Formula  Case  Functional  Remark  Peak cross-section of the O K-edge absorption (1st of 3 peaks) [Mb]  Peak cross-section of the O K-edge absorption (2nd of 3 peaks) [Mb]  Peak cross-section of the O K-edge absorption (3rd of 3 peaks) [Mb]
amorphous InGaZnO4 (cooled at 270 K/ps)  O atom (neighbours Zn at 1.89 Å (which has 4 O), Zn at 1.95 Å (5 O), In at 2.02 Å (5 O); 3.09 Å from the defect) at an O vacancy (charge +2; the missing O was bonded to 1 In, 1 Ga and 2 Zn; nearest metals In at 2.4 Å, Zn at 2.4 Å, Ga at 2.6 Å, Zn at 3.0 Å and Zn at 3.2 Å), 1 eV broadening, energy scale calibrated to ZnO's measured peak  r2SCAN with a full core hole  not checked against measurements; a learned potential made the glass  0.82  0.61  0.70